diamond cubic silicon, substitutional germanium atom neighboring a substitutional selenium atom (Ge_Si–Se_Si), charge +1, spin 1/2, about C3v symmetry, nucleus: Si with 4 Si at 2.35 to 2.36 Å, 5.78 Å from the atom with the most spin, mean of 3 alike / DD-PBE0 on HSE06 geometries (remark: probably depends on the cell's size; the isotropic part lacks core polarization) / ²⁹Si a_iso: -16.0 MHz / ²⁹Si dipolar hyperfine coupling T (A∥ = a_iso + 2T): -0.53 MHz
4H-silicon carbide, arsenic atom occupying a silicon lattice site neighboring a fluorine atom occupying a carbon lattice site (As_Si–F_C), 4H polytype, charge +1, spin 1/2, on the hexagonal site of Si and the quasi-cubic site of C, about C1 symmetry, nucleus: Si with 4 C at 1.88 to 1.89 Å, 2.94 Å from the atom with the most spin / r2SCAN on HSE06 geometries (remark: the isotropic part lacks core polarization) / ²⁹Si a_iso: -40.5 MHz / ²⁹Si dipolar hyperfine coupling T (A∥ = a_iso + 2T): -2.25 MHz